Computed values

compound  system  method  WBI of the Si–Sb bond to the leaving group  net atomic charge of the silicon centre from intrinsic atomic orbitals [e]  intrinsic atomic orbital (IAO) charge of the departing antimony [e]  Wiberg bond order of the Si–O bond being formed
first transition state in the aqueous cleavage of the Si-Sb bond of Si(OH)3-SbH2 (a cluster model of antimony-doped silicon) by water  3 further explicit waters, in pure water, associative path; at this point: Si-O forms  ωB97M-V/SMD//B3LYP-D4  0.91  1.51  0.13  0.22